First-principles data

hybrid DFT (HSE06) gives Cd4MgS2Te3(11-20) surface (space group No. 160) (8.8 Å film) a valence band maximum below the vacuum level of 6.07 eV.

DFT (LDA) gives AlCsSe2(001) surface (space group No. 15) (11.1 Å film) a valence band maximum below the vacuum level of 5.30 eV.

MS2 gives ramsdellite titanium dioxide(100) surface (space group No. 62) (4.7 Å film) a valence band maximum below the vacuum level of 8.21 eV. When TiO2 (phase not stated) is measured, the ionisation energy is 7.3 eV.

r²SCAN+D3(BJ)-ATM gives a sheet of CuI a valence band maximum below the vacuum level of 4.92 eV.

HLE17 predicts that AlBiTe3(010) surface (space group No. 11) (12.4 Å film) has a valence band maximum below the vacuum level of 6.31 eV.

DFT (r2SCAN) predicts that SnLi2K2Te4(110) surface (space group No. 42) (8.6 Å film) has a valence band maximum below the vacuum level of 5.81 eV.

TM gives a sheet of Ge2Si10H3 a valence band maximum below the vacuum level of 4.54 eV.

DFT (LDA) gives a thin (100)-oriented layer of TaMg2N3 (about 10 Å thick ({11-20} on the underlying hexagonal axes), with Ca for the outermost Mg) a valence band maximum below the vacuum level of 3.30 eV.

MS-B86bl predicts that a neutral C-on-N antisite defect in a sheet of CuNiC4N4 (20-atom cell) has a valence band maximum below the vacuum level of 5.97 eV.

r²SCAN+D3(BJ)+SOC predicts that CaSrSb(100) surface (space group No. 139) (9.7 Å film) has a valence band maximum below the vacuum level of 2.63 eV.

hybrid DFT (HSE06) gives ZnTlLiSe2(010) surface (space group No. 12) (8.3 Å film) a valence band maximum below the vacuum level of 5.45 eV.

DFT (r2SCAN) predicts that Zn3Hg2S2Te3(100) surface (space group No. 44) (8.4 Å film) has a valence band maximum below the vacuum level of 5.23 eV.

DFT-PBEsol predicts that WZn2O4(001) surface (space group No. 15) (4.3 Å film) (remark: doubtful: the cells may differ in a second way, such as a distortion that only some of them made, so their differences needn't come from the stated change) has a valence band maximum below the vacuum level of 5.24 eV.

HISS predicts that TlCdCsCl6(11-20) surface (space group No. 149) (10.2 Å film) has a valence band maximum below the vacuum level of 8.75 eV.

hybrid DFT (HSE06) predicts that the (11-20) surface of In2Al2AsSb3 (space group P3m1) (4.4 Å film) has a valence band maximum below the vacuum level of 5.65 eV.

DFT-PBEsol predicts that Hf2La2O5Se2(101) surface (space group No. 139) (8.0 Å film) has a valence band maximum below the vacuum level of 4.16 eV.

DFT-PBEsol predicts that the (010) surface of InScN2 (space group Pmc21) (12.2 Å film) has a valence band maximum below the vacuum level of 5.29 eV.

HISS gives SnPbMgSe3(11-20) surface (space group No. 156) (10.3 Å film) a valence band maximum below the vacuum level of 4.94 eV.

DFT (r2SCAN) predicts that Zn3Mg2SSe4(010) surface (space group No. 44) (8.1 Å film) has a valence band maximum below the vacuum level of 6.15 eV.

DFT-PBEsol gives BaI4(100) surface (space group No. 2) (23.0 Å film) a valence band maximum below the vacuum level of 5.88 eV.

hybrid DFT (HSE06) predicts that BiTl5Te4(100) surface (space group No. 12) (9.6 Å film) has a valence band maximum below the vacuum level of 3.97 eV.

hybrid DFT (HSE06) gives the (11-20) surface of Hf2CN4 (space group P-3m1) (3.5 Å film) a valence band maximum below the vacuum level of 5.42 eV.

DFT (LDA) predicts that MgBaSi(010) surface (space group No. 62) (11.9 Å film) has a valence band maximum below the vacuum level of 3.19 eV.

DFT-PBEsol gives a (11-20)-oriented surface of potassium hexafluorophosphate (KPF6) (space group No. 148) (11.0 Å film) a valence band maximum below the vacuum level of 9.15 eV.

rVV10 predicts that a two-dimensional crystal of Al2Te5 (space group No. 12) (3 layers) has a valence band maximum below the vacuum level of 4.95 eV.

DFT (LDA) gives SnCdRb2Cl6(10-10) surface (space group No. 148) (6.6 Å film) a valence band maximum below the vacuum level of 5.96 eV.

DFT (LDA) gives AuKCl2(100) surface (space group No. 12) (16.3 Å film) a valence band maximum below the vacuum level of 6.65 eV.

r²SCAN+SOC predicts that the (001) surface of PbS2 (space group Pa-3) (10.3 Å film) has a valence band maximum below the vacuum level of 4.36 eV.

optPBE-vdW gives a two-dimensional crystal of NiC4N2H8O4 (space group No. 12) (2 layers) a valence band maximum below the vacuum level of 4.96 eV.

HSE06+D3(BJ) gives a sheet of ZrSeTe (space group P21/m) (1 layer) a valence band maximum below the vacuum level of 5.26 eV.

hybrid DFT (HSE06) predicts that GaIn2P2As(010) surface (space group No. 8) (4.1 Å film) has a valence band maximum below the vacuum level of 5.76 eV.

hybrid DFT (HSE06) gives Cu2SiSeTe2(100) surface (space group No. 36) (12.2 Å film) a valence band maximum below the vacuum level of 5.15 eV.